DFT results

Crystal & Symmetry & Case & Functional & Remark & Result \\
\hline
amorphous In-Ga-Zn oxide (In:Ga:Zn = 5:1:3) & - & O atom (bonded to 2 In and 2 Zn; 3.48 Å from the defect) at interstitial H (charge -1; as a hydroxyl; nearest metals In at 2.4 Å, In at 2.6 Å, In at 2.6 Å, Ga at 2.7 Å and In at 3.0 Å) & LAK on r2SCAN geometries & such values missed their lab check; a learned potential made the glass; the structure isn't a minimum in HSE06; it may ionize in a larger cell; metals trap two of the electrons, and in HSE06 such forms are almost never as stable as charge +1 & ¹⁷O quadrupolar coupling constant C_Q 3.06 MHz \\
bare Mo(110) surface & - & Cl atom (bonded to Mo, and to 2 Mo of the surface) of intact adsorbed MoO2Cl2, coverage 0.89 per nm² & RPBE ΔSCF on r2SCAN+rVV10 geometries & its lab check passed, but had no case like this; partly dissociated, with a bond stretched by over 18%; at best metastable, as a reacted form is lower & Fermi-referenced Cl 2p3/2 XPS binding energy calibrated to a single measured peak 198.93 eV \\
C & Fd3̄m, #227 & substitutional Cl atom, charge +1, spin 1, about C2v symmetry, nucleus: C with 4 C at 1.48 to 1.56 Å, 1.48 Å from the atom with the most spin, mean of 2 alike & HSE06 & - & A_iso(¹³C) -6.86 MHz; b(¹³C) (where A∥ = a + 2b) -0.47 MHz; Voronoi spin population of the atom -0.004 electrons; local s-channel spin population (PAW-sphere projection) -0.003 electrons; l = 1 component of the spin population in the atom's PAW sphere -0.017 electrons \\
fcc Rh(111) leads across roughly 10 Å of liquid-quenched Ti₃SiN₄ & - & the lowest in energy of 3 small samples, listed from the bottom up, close-packed rows parallel, the two leads aligned & r2SCAN + Landauer transport & this method missed its lab check on sharp joins of pure metals; a learned potential made the glass & ASR (area-specific resistance) 9.96 fΩ m²; ⟨R⟩, average electron reflection probability 95.7 %; Landauer conductance per unit area 0.09602 ×10¹⁵ S/m² \\
cleavage of hydrogen from surface-bound SiHI₂, with SiI₂ and H both staying adsorbed, on tetragonal MoSi₂(112) terminated by silicon & - & - & rev-vdW-DF2 & not checked against measurements; a pose with a barely broken bond is lower & reaction energy relative to isolated adsorbed species, without coadsorbate interactions -0.35 eV \\
the first intermediate in the aqueous cleavage of the Si-N bond of Si(NH2)F2-NHSiH3 (a cluster model of silicon nitride) by H3PO4 & - & 3 further explicit waters, etchant at 1 mol/L, associative path; at this point: adduct & B3LYP-D4/C-PCM & - & length of the Si–N bond to the leaving group 1.708 Å; new Si–O bond length 1.681 Å; angle subtended at the central atom by the added group and the leaving group 124 deg \\
anatase TiO₂ & I4₁/amd, #141 & H interstitial complexed with a Ti vacancy defect, in its lowest form at each charge & HSE06 & not checked against measurements & hydrostatic strain-induced shift in formation energy for charge state q = -3 at ΔV/V = -1.5%, with EF at the valence band maximum 56 meV; E_form(ε_biax = -2%) − E_form(ε_biax = 0), (001) plane, q = -3, EF = EV 472 meV; formation energy at -1% strain under [100] uniaxial stress relative to the unstrained crystal, charge state -3, energetically most favourable orientation, Fermi level at the valence band maximum 107 meV \\
oxidative addition reaction RuCl₂(CO)₂ + HCl → RuHCl₃(CO)₂ in the gas phase & - & - & ωB97M-V//ωB97X-D3(BJ) & this method missed its lab check on activation energies & singlet TS enthalpy relative to isolated reactants (T = 298 K) 66.2 kJ mol⁻¹ \\
the reaction AlH(Me-amd)* → Al(Me-amd)* + H* on Al-terminated θ-CuAl2(001) & - & Me-amd: N,N'-dimethylacetamidinate & RPBE//rev-vdW-DF2 & this method puts whole depositions too far uphill & reaction energy relative to isolated adsorbed species, without coadsorbate interactions 0.36 eV \\
non-crystalline In-Ga oxide of metal composition In:Ga = 1:1 & - & In atom (bonded to 5 O; 3.84 Å from the defect) at an O vacancy (charge +2; the missing O was bonded to 1 In and 3 Ga; nearest metals In at 2.0 Å, Ga at 2.3 Å, Ga at 2.5 Å, Ga at 2.6 Å and Ga at 2.9 Å) & r²SCAN & not checked against measurements; a learned potential made the glass; without the cell's charged background, about 0.2 eV higher per unit of positive charge; with the core hole its sign may differ & In 1s binding energy shift without final-state effects, relative to the In average in the defect-free film 0.19 eV; In 1s binding energy shift without final-state effects, relative to the same atom in the absence of the defect -0.05 eV \\
P substituting for Ru at the coincidence interface of RuAl(110) with Ti-terminated TiN(111) & - & one solute atom per 1.64 nm², matched at 13:21 surface cells, rotated by 11.3°, TiN strained by 1.7% and -1.2% & r²SCAN & not checked against measurements; an idealized interface, with no sites tried inside the TiN; a lower, rearranged form isn't counted & segregation energy at the most stable site, relative to a substitutional site in bulk RuAl (negative = favorable segregation) -0.74 eV \\
substitutional defect Ag_Mo in an unsupported 2H-MoS₂ sheet one monolayer thick & - & - & rev-vdW-DF2 & such values missed their lab check & E(-1/-2) - E_VBM 2.14 eV; E_CBM - E(-1/-2) -0.41 eV; charge-state transition energy E(-1/-2) on the absolute vacuum scale -4.02 eV \\
O vacancy with added H near the interface of amorphous Al2O3 on β-Ga2O3(-201) & - & 1.1 Å into the amorphous Al2O3 from interface 1 & r²SCAN & one site in one model; a lower structure may be missing; the passivant doesn't stay bonded at the defect; a nearby site is lower; a lower state of another sort isn't counted; not checked against measurements & passivation reaction energy (negative if exothermic) exchanging atoms with H2 molecules (Fermi level at mid-gap of β-Ga2O3) -0.29 eV \\
gaseous WBr2 & - & name: tungsten dibromide & ωB97M-V//ωB97X-D3(BJ) & - & ΔE_elec(triplet − quintet) 0.17 eV \\
Langmuir–Hinshelwood step Al(N(CH₃)₂)2* + RuCl₄* → Al(N(CH₃)₂)2Cl* + RuCl₃* on the Al-terminated RuAl(100) slab & - & - & harmonic transition-state theory on optB88-vdW//rev-vdW-DF2 & the same calculation in rev-vdW-DF2 missed its lab check on barriers; a bond is so stretched that an adsorbate may be little more than its pieces; close to its periodic image, so may depend on the cell's size & log₁₀(k_−1/s⁻¹), reverse step, per site with θ = 1 for each reacting adsorbate, T = 300 °C 4.6 \\
gaseous IrCl2(OH) & - & name: dichloro(hydroxo)iridium & ωB97M-V without VV10//ωB97X-D3(BJ) & not checked against measurements; a ground state's spin is unsure & static electronic polarizability (αxx + αyy + αzz)/3 11.0 Å^3 \\
surface reaction Rh(CH₂CHCH₂)₂* → Rh(CH₂CHCH₂)(CH₂CCH₂)* + H* on the Si-terminated MnP-type RhSi(011) surface (axes b < a < c) & - & - & optB88-vdW//rev-vdW-DF2 & this method puts whole depositions too far uphill & reaction energy relative to isolated adsorbed species, without coadsorbate interactions -0.01 eV \\
gas-phase reaction SiH2Br2 → SiBr2 + H2 & - & - & ωB97M-V//PBE0-D3(BJ) in PySCF & this method missed its lab check on main-group barriers & one-step enthalpy of activation, 298 K 289.5 kJ mol⁻¹ \\
HNEtMe adsorbed on α-quartz SiO2(0001) with 9.7 geminal silanols per nm² & - & coverage 0.70 per nm², intact & r2SCAN+rVV10 & at best metastable, as a reacted form is lower in r2SCAN+rVV10 & min. d(H···N), H-bond with surface O-H as the donor 1.49 Å; maximum adsorption-induced C–N bond length change 0.019 Å \\
monoclinic (P21/c) Hf0.25Zr0.75O2 with Gd on 12.5% of the cation sites and compensating vacancies on 3.12% of the O sites & - & stress-free, one quasi-random Zr21Hf7Gd4O62 cell & r2SCAN+rVV10 & - & mean static dielectric constant at fixed strain 19.0; lowest principal low-frequency permittivity at constant strain, electronic plus ionic 16.2; intermediate principal value of the clamped static dielectric tensor 19.6; largest principal static dielectric constant at fixed strain 21.1 \\
the second transition state in the aqueous cleavage of the Ge-O bond of GeH2(SiH3)-OH (a cluster model of SiGe) by OH⁻ & - & 3 further explicit waters, etchant at 1 mol/L, associative path; at this point: Ge-O breaks and H transfer & ωB97M-V/SMD//B3LYP-D4 & - & WBI of the Ge–O bond to the leaving group 0.21; net atomic charge of the germanium centre from intrinsic atomic orbitals 0.64 e; IAO atomic charge on the departing O atom -0.87 e \\
the gas-phase dissociative electron attachment e⁻ + Sn(O2CH)2 → Sn(O2CH) + O2CH⁻ & - & - & r2SCAN-D4//ωB97X-D3(BJ) & not checked against measurements & Eth (thermochemical, 0 K) 0.80 eV \\
gas-phase reaction TaF3Cl2 → TaF3Cl + Cl & - & - & PBE0-D3(BJ) & - & bond dissociation energy at 298 K (as an enthalpy) 401.4 kJ mol⁻¹; reaction entropy at 298 K and 1 bar 148 J/(mol K) \\
Dy₂O₃ & Ia3̄, #206 & O-site C & r²SCAN & - & Bader charge of the C atom in charge state +4 1.08 e; Bader charge of the C atom in charge state +3 0.41 e; Bader charge of the C atom in charge state +2 -0.15 e; Bader charge of the C atom in charge state 0 -1.28 e; Bader charge of the C atom in charge state -1 -1.70 e; Bader charge of the C atom in charge state -2 -2.07 e \\
intermediate minimum on the potential energy surface for the gas-phase ligand exchange MoF₅ + Al(CH₃)₂Cl → MoClF₄ + Al(CH₃)₂F & - & doublet, with both the old and the new bonds & ωB97X-V & - & d(Al–F) for the bond formed by the reaction 1.83 Å; Mayer bond order of the Al–F bond formed in the reaction 0.54 \\
Sc- and F-doped o-HfO₂ (Pca2₁), Sc on 3.12% of cation sites and F on 1.56% of anion sites & - & stress-free, one quasi-random Hf31ScO63F cell, single domain, axis 1 the long one and 3 along the polarization as counted from fluorite & LDA & not checked against measurements & second-order elastic constant C11 428 GPa; second-order elastic constant C22 415 GPa; second-order elastic constant C33 402 GPa; second-order elastic constant C23 140 GPa; second-order elastic constant C13 134 GPa; second-order elastic constant C12 171 GPa \\
reaction Cu(dmap)2(g) + H2(g) → Cu(s) + 2 Hdmap(g) & - & Hdmap: 1-dimethylamino-2-propanol, dmap: 1-dimethylamino-2-propoxide & ωB97M-V with measured sublimation enthalpies & this method missed its lab check & heat of reaction at 298 K (ΔH) -1.23 eV \\
Si2N2O & Cmc21 & O on N's site next to a vacancy of Si, in its lowest form at each charge & HSE06 & not checked against measurements & hydrostatic strain-induced shift in formation energy for charge state q = -1 at ΔV/V = -1.5%, with EF at the valence band maximum -126 meV; hydrostatic strain-induced shift in formation energy for charge state q = -1 at ΔV/V = +1.5%, with EF at the valence band maximum 131 meV; E_form(ε_biax = -2%) − E_form(ε_biax = 0), (001) plane, q = -1, EF = EV -36 meV; change in defect formation energy at -1% strain under uniaxial stress along [100], charge state -1, Fermi level at the VBM 30 meV; change in defect formation energy at +1% strain under uniaxial stress along [100], charge state -1, Fermi level at the VBM -49 meV \\
α-Al₂O₃ & - & O-site C, in its lowest form at each charge & HSE06 & not checked against measurements & relaxation volume (charge state -1, electron reservoir at the VBM) 7.0 Å^3; ΔV_rel (q = -1, EF = EC) -1.3 Å^3 \\
fluorine-doped R3m InGaZnO₄ with a dopant concentration of 3.1×10²¹ cm⁻³ (6.25% of the oxygen sites) & - & crystal with Ga and Zn in separate layers, periodic array of neutral dopants, site beside 1 Ga and 3 Zn, at the undoped r2SCAN lattice, site symmetry 3m, no spin-orbit coupling & TASK on r2SCAN geometries & the same calculation in HSE06 missed its lab check; another form is close in energy, and other methods may prefer it & Burstein–Moss shift ΔEBM (undoped host, rigid bands, same electron concentration) 1.906 eV; electron effective mass from the plasma frequency (undoped host, rigid bands, same n) 0.655 m_e; unscreened Drude plasma frequency of the pure host with equivalent rigid-band electron doping 2.54 eV \\
CH₂(ads) → CH(ads) + H(ads) on Si-terminated IrSi(011) (axes b < a < c) & - & - & harmonic transition-state theory on rev-vdW-DF2 & this method missed its lab check on barriers & log₁₀ of the forward rate constant kf (s⁻¹) at 200 °C 1.6; log₁₀ of the forward rate constant kf (s⁻¹) at 300 °C 3.6; log₁₀ of the forward rate constant kf (s⁻¹) at 400 °C 5.0; log₁₀(k_−1/s⁻¹), reverse step, per site with θ = 1 for each reacting adsorbate, T = 300 °C 9.1 \\
monoclinic HfO₂(1̄11) hydroxylated to 2.3 bridged and 2.3 terminal OH groups/nm² & - & surface Hf atom (bonded to 7 O, and to F of the adsorbate; 1.9 Å below the adsorbate-free surface's top heavy atom) beside reacted ClF3 (split into ClF2 (on Hf) and F (on Hf)), coverage 0.76 per nm² & PBEsol ΔSCF on r2SCAN+rVV10 geometries & its lab check passed, but had no case like this; its calibration, in a metal, may not carry over; other products may be lower; less sure for a transition metal in a compound & Hf 4f7/2 XPS peak position on a binding-energy scale zeroed at the adsorbate-free surface's vacuum level and calibrated with one measured line 21.53 eV \\